First-principles data

We ran HSE06 on ErYO4H2 [Pm, monoclinic] (remark: 4f levels left out) and found that its computed energy gap is 5.74 eV.